Computed values

Crystal & Symmetry & Case & Method & Remark & Defect formation energy [eV] \\
\hline
Ga$_{2}$Mg$_{3}$PdY$_{3}$ & P31m & neutral Y monovacancy (VY), 27-atom cell, from the pure elements & DFT (LDA) & doubtful: it includes the strain energy of another functional's geometry & 3.5 \\
AgInO$_{8}$Se$_{2}$ & C2/m & neutral O monovacancy (VO) (site 3 of 3), 36-atom cell, from the pure elements & SevenNet-l3i5 (machine-learned potential) & - & 0.9 \\